amorphous InGaZnO₄ quenched at 3 K/ps, Ga atom (neighbours O at 1.82, 1.85 and 1.87 Å; nearest metal Zn at 3.04 Å; 1.8 Å from the defect) with the most spin in its sphere at an O vacancy (charge +1; the missing O was bonded to 1 In and 2 Ga; nearest metals Ga at 1.8 Å, Ga at 2.0 Å, In at 2.5 Å, In at 3.2 Å and Ga at 3.7 Å); DFT (r2SCAN) (remark: not checked against measurements; a learned potential made the glass; this method's Ga and In couplings were 30 to 70% too small in two measured radicals; the isotropic part lacks core polarization; this form is never the stable one in HSE06); ⁶⁹Ga Fermi-contact hyperfine constant 1009 MHz; ⁶⁹Ga hyperfine tensor principal component with the smallest absolute value 955 MHz; intermediate-magnitude principal component of the gallium-69 hyperfine interaction 956 MHz; principal value of A(⁶⁹Ga) with the largest magnitude 1116 MHz
bare anatase TiO2(101), etch step *TiF2 + HF(g) → *TiF2-F + H (on 1 O) (HF splitting its H-F bond; once the site has reacted with 2 HF), 1.16 nm² cell; HSE06-D3(BJ)//r2SCAN+rVV10 (remark: not checked against measurements; other bonds change too); reaction energy of the same dissociation from separated reactants to the lowest-energy product found (bonding may differ from the equation) -1.14 eV
thermal ALD growth of RuSi by alternating exposure of Ru/Si-terminated CsCl-type RuSi(110) to RuF₅ and then SiH₂I₂, doses: 10 Pa for 2 s then 100 Pa for 10 s, with 5 s purges; a mean-field microkinetic model on RPBE//rev-vdW-DF2 (worse than guessing on published processes) (remark: this model missed its lab check; some by-products' volatility is assumed; saturation is unsure, as dense layers rebuild the surface; no growth of RuSi; that may be false, as this functional puts deposition too far uphill); net Ru atom uptake per ALD cycle at 100 °C 0.00 atoms/nm²; net Si atom uptake per ALD cycle at 100 °C 0.00 atoms/nm²
bare ruthenium(0001), reaction HfI4 → HfI3* + I*, 1.01 nm² cell; r2SCAN+rVV10 (remark: this method missed its lab check on barriers; other bonds change too); activation energy E_a referenced to the adsorbed state 0.09 eV; saddle-point energy relative to the isolated reactants -5.58 eV
lone Zn atom on a substrate-free pristine 1H-MoSe₂ single layer; rev-vdW-DF2 on r2SCAN+rVV10 geometries (remark: not checked against measurements); out-of-plane migration barrier through the layer from the landing site 3.78 eV
a-InGaZnO (In:Ga:Zn = 2:1:2) with one O atom replaced by Cl; hybrid DFT (HSE06) (remark: a learned potential made the glass; not checked against measurements; some of its traps are shallow in r2SCAN, and may ionise in a larger cell); standard deviation of the ε(+1/-1) transition level across defect sites 0.52 eV
β-Ga2O3 [C2/m], Mg on Ga's site next to interstitial H, charge +1, spin 1/2, on the Ga site with 6 O at a mean 2.00 Å, about C1 symmetry, nucleus: Ga with 6 O at 1.93 to 2.11 Å, 2.11 Å from the atom with the most spin; r2SCAN on HSE06 geometries (remark: the isotropic part lacks core polarization; in a test radical the isotropic part was over 25% off the all-electron value); gallium-69 contact hyperfine constant -40.0 MHz; Ga-69 dipolar hyperfine constant A_dip (A∥ = A_iso + 2A_dip) -0.64 MHz
one Sb adatom on Stone-Wales-defective free-standing graphene, where it lands; r2SCAN+rVV10; Bader charge on the Sb atom 0.48 e; Hirshfeld magnetic moment of Sb 0.91 Bohr magnetons; net spin moment 1 Bohr magnetons; r_min(Sb–C) 2.27 angstrom
gaseous Bi(vinyl)Cl2; PBE0-D3(BJ); molecular dipole moment 3.80 D; ε_HOMO -7.80 eV; computed HOMO-LUMO energy gap 5.67 eV; zero-point energy (ZPE) 114.5 kJ mol⁻¹; standard molar entropy at 298 K 385 J/(mol K); strongest IR band position (harmonic) 320 cm⁻¹
Cl_i in a-In-Ga-Zn-O (In:Ga:Zn = 2:1:1), at a site where it rests at charge -1 as a chloride ion, with Cl bonded to Zn at 2.33 Å, Zn at 2.60 Å, Fermi level at the conduction band minimum, against ½Cl2; DD-PBE0 (remark: a learned potential made the glass; not checked against measurements; one site in one model); formation energy of the defect in the -1 charge state -1.55 eV
adsorbate-free Cu(111), reaction Ti(NMe2)4 → Ti(NMe2)3* + NMe2* (dissociative adsorption), 0.88 nm² cell; RPBE//r2SCAN+rVV10 (remark: not checked against measurements); adsorption energy prior to reaction, negative for binding 1.79 eV; energy of the product relative to the separated reactants 2.33 eV; reaction energy at the most stable site found, from separated reactants to product 1.81 eV
Ga vacancy near the interface of Al2O3 on GaN(0001), 3.4 Å into the GaN from interface 1, the Ga face, (0001), of GaN against Al2O3, at a site bonded to 4 N; hybrid DFT (HSE06) (remark: one site in one model; a metastable level; the defect moves or rebonds away from this site; includes a wider rearrangement of the stack; not converged with the cell's size; this method missed its lab check); vertical trap level above E_V of GaN, charge state +1 → +2 2.05 eV; relaxation energy after the vertical transition from charge +1 to +2 0.99 eV; configuration coordinate displacement ΔQ for the +2/+1 transition 1.8 amu^½ Å
cyclo[C(CH₂CH₃)(SiH₃)CHCHCHCH]* → cyclo[C(CH₂CH₃)(SiH₂)CHCHCHCH]* + H* on δ-Ni₂Si(100) with Ni termination, lattice axes ordered b < a < c; optB88-vdW//rev-vdW-DF2 (remark: the same calculation in rev-vdW-DF2 missed its lab check; it probably has a faster way to split); reaction barrier measured from the adsorbed reactant 0.03 eV; saddle-point energy with respect to the gaseous reactant -2.84 eV
gallium zinc oxide (amorphous, 5 Ga per 1 Zn), Zn atom (neighbours O at 1.93, 1.96, 2.02 and 2.24 Å; nearest metal Ga at 2.89 Å; 4.42 Å from the defect) at an O vacancy holding one H (charge 0; as H on metal; the missing O was bonded to 3 Ga; nearest metals Ga at 1.9 Å, Ga at 1.9 Å, Ga at 2.0 Å, Ga at 3.6 Å and Zn at 3.7 Å); LAK on r2SCAN geometries (remark: a learned potential made the glass; this form is never the stable one in HSE06); site-projected s spin magnetisation (PAW sphere) 0.003 electrons; p-projected spin density integrated over the atomic PAW sphere 0.002 electrons; d component of the site-projected spin magnetisation (PAW sphere) 0.002 electrons
Si-O bond breaking by H₃PO₄ in the water-solvated Si(CH₃)(OH)₂-OH cluster model of a low-permittivity organosilicate, 3 further explicit waters, etchant at 1 mol/L, associative path; r2SCAN-D4/SMD//B3LYP-D4 (remark: this method missed its lab check; in ωB97M-V/SMD it lies below a neighboring minimum, so is no barrier from that side); Gibbs energy of the Si–O cleavage transition state (TS2) at 25 °C measured from the reactants at infinite separation 57.7 kJ mol⁻¹
Si-rich hydrogenated amorphous silicon nitride (a-SiN:H, 13 at.% H, Si₅₂N₅₆H₁₆ supercell), reaction Si-H + HF → Si-F + H2 of one molecule with one Si-H bond, lowest found in a search over such bonds; rev-vdW-DF2 on r2SCAN+rVV10 geometries (remark: the same calculation in r2SCAN+rVV10 missed its lab check on reaction energies; the glass is a bond-switching model); reaction energy (relative to the gas-phase molecule and pristine glass, by-product in the gas phase, negative if exothermic) -1.49 eV
gaseous P(OH)⁺, doublet, cation of: hydroxophosphorus; ωB97X-D3(BJ); vibrational zero-point energy 0.345 eV
O on N's site in a stack of amorphous HfO2 and amorphous SiO2 between TiN(001) electrodes with 1.7 more O per nm², 4.2 Å inside the electrode from interface 1 (with the amorphous HfO2), at a site bonded to 6 Ti, 8.6×10¹³ per cm²; DFT (PBEsol) (remark: one site in one model; not checked against measurements); defect formation energy at the electrode Fermi level, referenced to O₂ and N₂ molecules -1.56 eV
2H-aluminium nitride, nitrogen vacancy neighboring carbon incorporated on the nitrogen sublattice, in its lowest form at each charge; DD-r2SCAN (remark: not checked against measurements); trace of the relaxation volume tensor for q = +2, E_F at the VBM 11.5 Å³; V_rel (q = +2, E_F = CBM) 25.5 Å³; strain derivative of the defect formation energy, dE_f/dε, for biaxial tension in the (001) plane, q = +2, E_F at the VBM -114 meV/%; strain derivative of the defect formation energy for uniaxial stress along [100] (tensile strain positive), charge state +2, E_F at the VBM, minimum over defect orientations -45 meV/%; max. dE_f/dε over orientations (uniaxial stress ∥ [100], tensile ε > 0, q = +2, E_F = E_VBM) -31 meV/%
AlCl₃ adsorbed on bare Si(111), with adatoms and rest atoms (2×2), coverage 0.65 per nm², intact; rev-vdW-DF2//r2SCAN+rVV10 (remark: the same calculation in r2SCAN+rVV10 missed its lab check); E_ad referenced to 0.5 Al₂Cl₆ -1.20 eV
lone Ir atom on a substrate-free pristine 1H-MoTe₂ single layer, where it lands, in a periodic sheet of 63 atoms; r2SCAN+rVV10; HOMO energy relative to the vacuum level on the atom's side -4.81 eV; energy of the lowest unoccupied state referenced to the atom-side vacuum level -4.50 eV
4H-carborundum [#186], silicon vacancy neighboring oxygen incorporated on the carbon sublattice, 4H polytype, charge +1, spin 3/2, on the hexagonal site of C and the quasi-cubic site of Si, about Cs symmetry, nucleus: Si with 4 C at 1.84 to 1.89 Å, 1.84 Å from the atom with the most spin, mean of 3 alike; PBEsol on HSE06 geometries (remark: a state with opposed spins is lower; not HSE06's ground state); integrated spin magnetization in the atom's Voronoi volume 0.013 electrons
LaRuSi [#129], r2SCAN structure; r2SCAN + Boltzmann transport with a constant mean free path (remark: this method missed its lab check; a component's sign depends on the scattering that is assumed); ordinary Hall effect (OHE) coefficient in a weak a-axis magnetic field at 295 K (negative for electrons) 0.357 ×10⁻¹⁰ m³/C; weak-field ordinary Hall constant at 295 K for a c-axis field (positive if hole-like) 2.62 ×10⁻¹⁰ m³/C; direction-averaged ordinary low-field Hall coefficient R_H at 295 K (negative for electrons) 1.11 ×10⁻¹⁰ m³/C
β-trisilicon tetranitride, hafnium incorporated on the silicon sublattice neighboring carbon incorporated on the silicon sublattice, charge -2, C1 symmetry, local vibrational mode: the 2nd highest of 2, mainly a stretch of N-C; DFT (r2SCAN); ¹²C→¹³C isotope shift of the harmonic frequency for the defect's C atom -24.0 cm⁻¹; Δω_harm (¹⁴N → ¹⁵N at an N site 1.38 Å from the defect C) -15.3 cm⁻¹
rearranged bare monoclinic HfO₂(001) after adsorption of 17.1 HF/nm², 1.05 nm² cell; r2SCAN+rVV10 (remark: a rebuilt layer, which a real surface needn't reach); Q_Bader (mean, before modification) of surface O that ends up bonded to 1 added H -1.35 e; q_O from Bader analysis, averaged over surface O with 1 bonded added H, after modification -1.31 e; mean interatomic distance, prior to modification, along the O–Hf back bonds that stay intact, for surface O binding 1 added H 2.158 angstrom; mean O–Hf back-bond length after modification, intact back bonds of surface O bonded to 1 added H 2.184 angstrom
amorphous InGaZnO_x (In/Ga/Zn molar ratio 3/1/2), In atom (bonded to 5 O; 2.87 Å from the defect) at an O vacancy (charge +2; the missing O was bonded to 3 In and 1 Zn; nearest metals Zn at 1.9 Å, In at 1.9 Å, In at 2.6 Å, In at 2.9 Å and In at 3.0 Å); HSE06 on r2SCAN geometries (remark: such values missed their lab check, which had only other elements; a learned potential made the glass); ¹¹⁵In C_Q -164 MHz
interstitial hydrogen in an amorphous ZrO₂ stack between TiN(001) electrodes, enriched by 5.2 O per nm², 2.0 Å from the electrode's outer plane at interface 1, 8.6×10¹³ per cm²; LAK (remark: one site in one model; only its sign was checked against measurements); shift in electron barrier height (positive if the EWF increases) -0.11 eV
alpha-quartz silicon(IV) oxide [#154], platinum incorporated on the silicon sublattice, charge 0, spin 1, about C2 symmetry, nucleus: Si with 4 O at 1.60 to 1.62 Å, 3.3 Å from the atom with the most spin, mean of 2 alike; r2SCAN on HSE06 geometries; integrated spin magnetization in the atom's Voronoi volume 0.004 electrons
P(CH3)3 adsorbed on Al-terminated θ-CuAl2(001) precovered with 10.9 Al per nm², 1.46 nm² cell; optB88-vdW//rev-vdW-DF2 (remark: the same calculation in rev-vdW-DF2 missed its lab check on clean surfaces); adsorption energy E_ads (negative = bound) -1.25 eV; change in adsorption energy relative to the clean surface (positive = weaker binding) -0.03 eV
H-terminated Ge(110) except at the reaction site, reaction Si4H10(g) → Si2H5* + Si2H5* (dissociative adsorption) at two bonded surface atoms (bare Ge and bare Ge), 1.36 nm² cell; r2SCAN+rVV10; TS bond distance Si-Ge, shorter of the two bonds formed in the reaction 2.58 angstrom; distance between Si and Ge at the transition state, the longer of two bonds the reaction forms 2.75 angstrom; R(Si-Si) in the transition-state geometry, bond broken 2.55 angstrom; lower bound on the imaginary mode frequency at the first-order saddle point 344 cm⁻¹
reaction Mo(N(CH3)2)2* → Mo(CH3NCH2)(N(CH3)2)* + H* on Mo(321); RPBE//rev-vdW-DF2 (remark: this method puts whole depositions too far uphill); ΔE_rxn (species adsorbed separately) -0.90 eV
indium gallium oxide (amorphous, 3 In per 1 Ga), O atom (neighbours In at 2.04 Å (which has 5 O), In at 2.11 Å (6 O), In at 2.12 Å (6 O); 2.55 Å from the defect) at an O vacancy holding one H (charge -1; as H on metal; the missing O was bonded to 1 In and 2 Ga; nearest metals Ga at 1.7 Å, Ga at 1.9 Å, In at 2.0 Å, In at 3.2 Å and Ga at 3.2 Å); DFT (r2SCAN) (remark: not checked against measurements; a learned potential made the glass; it may ionize in a larger cell; metals trap two of the electrons, and in HSE06 such forms are almost never as stable as charge +1; without the cell's charged background, about 0.2 eV higher per unit of positive charge; with the core hole its sign may differ); O 1s BE shift (initial state only) vs. mean O BE of the defect-free film -0.24 eV; O 1s binding energy shift without final-state effects, relative to the same atom in the absence of the defect -0.69 eV